Simulation summary

isolated slab with 8 metal-atom layers built from bulk ferroelectric Pca21 HfO2 in the (101) orientation, polar axis c, with 1 × (O²⁻ added on the positive face and O²⁻ taken off on the negative face) per 36 Å² cell
functional: r²SCAN+rVV10
remark: not checked against measurements
cation layer 1 effective coordination number (layers numbered from the +P face): 4.4
cation layer 2 effective coordination number (layers numbered from the +P face): 6.2
cation layer 3 effective coordination number (layers numbered from the +P face): 7.1
cation layer 4 effective coordination number (layers numbered from the +P face): 7.2
cation layer 5 effective coordination number (layers numbered from the +P face): 6.7
cation layer 6 effective coordination number (layers numbered from the +P face): 6.5

a free-standing (100) film of 6 cation layers cut from polar orthorhombic (Pca21) ZrO2, polar axis c, with 2 H2O taken up on each face per 26 Å² cell
functional: r²SCAN+rVV10
remark: not checked against measurements
eff. coordination no., cation layer 1 from the surface, avg. of both faces: 6.5
eff. coordination no., cation layer 2 from the surface, avg. of both faces: 6.6
eff. coordination no., cation layer 3 from the surface, avg. of both faces: 6.7

slab model of the tetragonal Hf0.5Zr0.5O2 (100) surface (P42/nmc, free-standing, 8 cation layers), indexing cell: 3.6 × 3.6 × 5.2 Å, cation order: alternating Hf/Zr planes, biaxial strain: -3%, adsorbates: none
functional: r²SCAN+rVV10
remark: not checked against measurements; the film left that phase as it relaxed, and what it became depends on the search
effective coordination number (ECoN) of cation layer 1 from the higher-vacuum-level surface: 5.4
effective coordination number (ECoN) of cation layer 2 from the higher-vacuum-level surface: 6.5
effective coordination number (ECoN) of cation layer 3 from the higher-vacuum-level surface: 6.6
effective coordination number (ECoN) of cation layer 4 from the higher-vacuum-level surface: 6.6
effective coordination number (ECoN) of cation layer 5 from the higher-vacuum-level surface: 6.6
effective coordination number (ECoN) of cation layer 6 from the higher-vacuum-level surface: 6.7